Simulation summary

formula; space group; theory; remark; result
Rb3Ac2US6; C2/m; r²SCAN+rVV10; -; "energy above the convex hull 10 meV per atom; cohesion energy 4.92 eV atom⁻¹; volumetric mass density 5.04 g/cc; formation energy with SOC -2.019 eV atom⁻¹"
TaRhPd; I4mm; r²SCAN; -; "CIE 1976 lightness 74; CIELAB a* (+ red, − green) -2; CIELAB b* -8; CIELAB chroma C* 9"
RbAg4Cl7; Immm; r²SCAN+rVV10; -; "mean net atomic charge of Rb from Bader analysis 0.89 e; mean net atomic charge of Ag from Bader analysis 0.74 e; mean net atomic charge of Cl from Bader analysis -0.55 e"
Ag2NpSe3; P31m; r²SCAN+rVV10; -; "energy above the convex hull 56 meV per atom; cohesion energy 4.05 eV atom⁻¹; volumetric mass density 7.42 g/cc; formation energy with SOC -0.818 eV atom⁻¹"
MgPd2Al3; P6/mmm; r²SCAN; -; "first-neighbor distance r(Pd–Al) 2.51 angstrom; first-neighbor distance r(Mg–Pd) 2.85 angstrom; first-neighbor distance r(Mg–Al) 3.14 angstrom"
RhIrPt14; Amm2; r²SCAN; -; DOS(E_F) 1.58 per eV per atom
Ca3Ag2AuIn3; P-62m; r²SCAN; -; "per-atom electron population of the occupied In(5p) states 2.7; DOS-weighted average of E − E_F over occupied In 5p states -2.30 eV"
Ba2RhAu; Amm2; r²SCAN; -; "C44 16.6 GPa; C55 15.3 GPa; C66 14.9 GPa"
C8H8N4O2; P-1; r²SCAN+rVV10; -; "mean Bader atomic volume of carbon 8.8 Å³; mean Bader atomic volume of hydrogen 4.4 Å³; mean Bader atomic volume of oxygen 16.1 Å³; mean Bader atomic volume of nitrogen 13.1 Å³"
MnPt12Ga3; P4/mmm; r²SCAN; -; DOS(E_F) 0.76 per eV per atom
Mg3MnN4; Pmn21; r²SCAN; -; "unscreened plasma frequency 0.81 eV; v_F,rms 0.87 ×10⁵ m/s; figure of merit ρ_0λ 74.1 ×10⁻¹⁶ Ω m²; minimum plasma energy ħω_p 0.70 eV; ω_p,max 0.90 eV; ρλ along the most favorable axis 59.0 ×10⁻¹⁶ Ω m²"
Ag3Mn3VSe8; R-3m; r²SCAN; -; "Ag magnetic moment -0.06 μ_B; Mn magnetic moment 3.94 μ_B; V magnetic moment 1.76 μ_B"
Th8Al4H11; P-42m; r²SCAN; -; "mean Bader atomic volume of thorium 24.6 Å³; mean Bader atomic volume of aluminum 25.8 Å³; mean Bader atomic volume of hydrogen 6.9 Å³"
Cs2ZnZrS4; Fddd; r²SCAN+SOC; -; r²SCAN bandgap including SOC 3.43 eV
CuCrV4O12; C2; r²SCAN+U; -; "mean Bader atomic volume of copper 10.3 Å³; mean Bader atomic volume of chromium 7.7 Å³; mean Bader atomic volume of vanadium 7.5 Å³; mean Bader atomic volume of oxygen 15.4 Å³"
Ag5AsO6; C2/m; r²SCAN; -; mean atomic volume 12.7 Å³/atom
AgGa2; I4/mcm; r²SCAN; -; "mean Bader atomic volume of silver 18.7 Å³; mean Bader atomic volume of gallium 17.7 Å³"
CaIn4SnS8; R3m; r²SCAN+rVV10; -; "C11 85.9 GPa; C12 54.1 GPa; C13 53.3 GPa; C33 78.5 GPa; C44 8.0 GPa; C14 7.0 GPa"
Y4NiRu3; I4/mmm; r²SCAN; -; calculated band gap 0.00 eV
Y2In5Ga; Pbam; r²SCAN; -; "C11 99.2 GPa; C12 42.9 GPa; C13 43.9 GPa; C22 99.7 GPa; C23 41.3 GPa; C33 104 GPa"
Sr2Rh2Al3; C2/m; r²SCAN; -; "imaginary part of the dielectric constant due to interband transitions at 3 eV 9.3; imaginary part of the dielectric constant due to interband transitions at 5 eV 4.1"
Li3U2PuS6; C2/m; HSE; -; calculated band gap 0.13 eV
PbO; Imm2; r²SCAN+rVV10; -; electron effective mass m* 0.34 m_0
C15H18N2O3; P-1; r²SCAN+rVV10 shifted to the HSE06 gap; -; "optical absorption edge at 1 μm⁻¹ (direct transitions only) 2.96 eV; calculated absorption edge offset above E_g 0.11 eV; optical absorption edge at 10 μm⁻¹ (direct transitions only) 3.55 eV; α_direct at λ = 589 nm 0.00 per μm; ideal solar conversion efficiency of a 0.5 micron thick PV cell without phonon-assisted absorption 4.2 %"
AuAsSe; Cm; r²SCAN+rVV10; -; "R(450 nm) 48 %; R(550 nm) 48 %; R(633 nm) 49 %; R(650 nm) 49 %"
Fe3NiPt4; Pmma; r²SCAN; -; "magnetisation μ_0M 1.28 T; spin polarization ratio at the Fermi level -37 %"
LiInMo3O8; P3m1; r²SCAN+U; -; E_f -1.99 eV atom⁻¹
HfPdZnIn; F-43m; r²SCAN; metallic, and in good metals electrons carry most of the heat; "B/G 3.86; compressional wave velocity 4.04 km s⁻¹; shear wave velocity 1.77 km s⁻¹; average elastic wave velocity v_m 2.00 km s⁻¹; Debye temperature T_D 230 K; minimum lattice thermal conductivity κ_min 0.63 W/mK"
Sr2AuRhO6; C2/m; r²SCAN; -; "per-atom electron population of the occupied Au(5d) states 8.7; occupied Au 5d band centre relative to the VBM -4.73 eV; per-atom electron population of the occupied Rh(4d) states 6.7; occupied Rh 4d band centre relative to the VBM -4.18 eV; per-atom electron population of the occupied O(2p) states 5.0; occupied O 2p band centre relative to the VBM -3.07 eV"
Sc2CuAg; P4/mmm; r²SCAN; -; "C11 149 GPa; C12 52.6 GPa; C13 74.4 GPa; C33 129 GPa; C44 49.0 GPa; C66 26.7 GPa"
BaPd3Sb; Imma; r²SCAN; -; "real part of the dielectric function at 633 nm -0.43; optical dielectric constant (imaginary part, 633 nm) 17"
SrMg16Al12; R3m; r²SCAN; -; "Sr-site V_zz -0.55 ×10²¹ V/m²; η of the EFG at Sr 0.00; Sr quadrupolar coupling constant C_Q (absolute value) 4.02 MHz; Sr NQR frequency ν_NQR (highest line) 0.671 MHz"